Simulation summary

calcium titanium vanadium oxide (Ca2TiVO6) (C2/m, monoclinic) / r2SCAN+U / minimum vanadium–oxygen bond distance d_min 1.86 Å / minimum titanium–oxygen bond distance d_min 1.94 Å / minimum calcium–oxygen bond distance d_min 2.34 Å
Cs2TeO3 (cesium tellurite) (P321, trigonal) / r2SCAN+rVV10 shifted to the HSE06 gap / ordinary-ray index of refraction at a wavelength of 589 nm 1.81 / refractive index for 589 nm light polarised parallel to the c-axis 1.73
Pd3Pt3Zn intermetallic (P6_3/m, hexagonal) / r2SCAN meta-GGA / minimum palladium–platinum bond distance d_min 2.72 Å / minimum palladium–zinc bond distance d_min 2.72 Å
YIr4Zn8 (I4/mmm), 193Ir Mössbauer spectrum / r2SCAN meta-GGA / isomer shift (IS) at the Ir site relative to Ir metal -0.32 mm/s
RbSnVCl6 (P312) / r2SCAN+U+rVV10 / ΔHf -1.52 eV per atom
LuGa2 (Imma) / r2SCAN meta-GGA / ε″ (interband, 0.5 eV) 52 / ε″ (interband, 0.75 eV) 40 / ε″ (interband, 1 eV) 35 / ε″ (interband, 1.25 eV) 28 / ε″ (interband, 1.5 eV) 23 / ε″ (interband, 2 eV) 19
holmium zirconium nickel arsenide (Ho5Zr3Ni16As12) (P-62m, hexagonal) / r2SCAN meta-GGA / mean atoms-in-molecules (AIM) basin volume for Ho 15.4 Å³ / mean atoms-in-molecules (AIM) basin volume for Zr 13.0 Å³ / mean atoms-in-molecules (AIM) basin volume for Ni 12.8 Å³ / mean atoms-in-molecules (AIM) basin volume for As 18.3 Å³
Sc3NbNi8 (R3m) / r2SCAN meta-GGA / worst-axis resistivity scaling figure of merit ρ0 × λ 25.8 ×10⁻¹⁶ Ω m²
NbWIr6 intermetallic (P-6m2, hexagonal) / r2SCAN meta-GGA / unscreened plasma frequency 4.79 eV / root-mean-square Fermi velocity 5.53 ×10⁵ m/s / bulk resistivity × electron mean free path 12.8 ×10⁻¹⁶ Ω m² / ħω_p,min 4.46 eV / maximum plasma frequency 5.38 eV / resistivity–mean free path product along the best axis 10.3 ×10⁻¹⁶ Ω m²
VSe2F5 (P-1, triclinic) / r2SCAN+U+rVV10 / elastic tensor component C24 11.4 GPa / elastic tensor component C25 0.0 GPa / elastic tensor component C26 -0.6 GPa / elastic tensor component C34 1.3 GPa / elastic tensor component C35 -0.1 GPa / elastic tensor component C36 -0.2 GPa
SrAgAu intermetallic (P-6m2, hexagonal) / r2SCAN meta-GGA / bulk modulus B0 50 GPa
Cs3IO5 (Cmcm, orthorhombic) / HSE06 hybrid DFT / theoretical band gap 3.98 eV
Bi2Sc4PSe (P2/m, monoclinic) / r2SCAN meta-GGA / minimum scandium–phosphorus bond distance d_min 2.68 Å / minimum scandium–selenium bond distance d_min 2.78 Å / minimum scandium–bismuth bond distance d_min 2.93 Å
magnesium chromium vanadium sulfide (MgCrV3S8) (R3m, rhombohedral) / r2SCAN meta-GGA / unscreened plasma frequency 0.89 eV / root-mean-square Fermi velocity 1.11 ×10⁵ m/s / bulk resistivity × electron mean free path 72.2 ×10⁻¹⁶ Ω m² / ħω_p,min 0.70 eV / maximum plasma frequency 1.18 eV / resistivity–mean free path product along the best axis 45.6 ×10⁻¹⁶ Ω m²
Sc2FePt9 intermetallic (P4/mmm, tetragonal) / r2SCAN meta-GGA / magnetic polarization J 0.32 T / degree of spin polarisation at the Fermi energy 4 %
lanthanum silver silicide (La2AgSi3) (Fmmm, orthorhombic) / r2SCAN meta-GGA / ε″ (interband, 3 eV) 15 / ε″ (interband, 5 eV) 8.7
GdRaSi4N7 (P6_3mc, hexagonal) / r2SCAN meta-GGA / Gd 5d PDOS per atom integrated over occupied states 1.4 / Gd 5d-band center vs. VBM (occupied states) -3.08 eV / Gd 4f PDOS per atom integrated over occupied states 7.1 / Gd 4f-band center vs. VBM (occupied states) -2.85 eV / Si 3p PDOS per atom integrated over occupied states 1.2 / Si 3p-band center vs. VBM (occupied states) -4.79 eV
CaSiP2 (P41212) / r2SCAN meta-GGA / ratio of bulk to shear moduli (K/G) 1.71 / longitudinal wave speed cL 6.71 km s⁻¹ / transverse sound velocity 3.84 km s⁻¹ / average elastic wave velocity vm 4.27 km s⁻¹ / Debye temperature θD 460 K / glass limit of κ_lat 1.0 W/(m·K)
C7H5NdO7S (P-1, triclinic) / HSE06 hybrid DFT (remark: 4f levels left out) / theoretical band gap 4.39 eV
yttrium manganese indium germanide (Y3MnIn3Ge2) (P-62m, hexagonal) / r2SCAN meta-GGA / unscreened plasma frequency 1.82 eV / root-mean-square Fermi velocity 2.29 ×10⁵ m/s / bulk resistivity × electron mean free path 38.6 ×10⁻¹⁶ Ω m² / ħω_p,min 1.68 eV / maximum plasma frequency 2.08 eV / resistivity–mean free path product along the best axis 31.7 ×10⁻¹⁶ Ω m²
BaAsSe2 (C2, monoclinic) / r2SCAN+rVV10 / me* (DOS) 0.78 m0 / effective density of states in the conduction band at 300 K 1.7e+19 per cm³ / energy difference between the first and second conduction bands 0.92 eV / effective mass of a hole (m*h) 0.88 m0 / valence band DOS mass 1.5 m0 / NV (300 K) 4.8e+19 per cm³
titanium niobium silicide (Ti3Nb3Si2) (R32, rhombohedral) / r2SCAN meta-GGA / ε″ (interband, 3 eV) 19 / ε″ (interband, 5 eV) 8.6
Rb3Au3Sb2 (R-3m) / r2SCAN+rVV10 / elastic tensor component C11 33.8 GPa / elastic tensor component C12 13.1 GPa / elastic tensor component C13 15.9 GPa / elastic tensor component C33 48.4 GPa / elastic tensor component C44 10.7 GPa / elastic tensor component C14 -5.7 GPa
C5H6BrClN4 (C2/c, monoclinic) / r2SCAN+rVV10 / mean atoms-in-molecules (AIM) basin volume for C 7.3 Å³ / mean atoms-in-molecules (AIM) basin volume for H 4.6 Å³ / mean atoms-in-molecules (AIM) basin volume for N 14.9 Å³ / mean atoms-in-molecules (AIM) basin volume for Br 30.9 Å³ / mean atoms-in-molecules (AIM) basin volume for Cl 29.3 Å³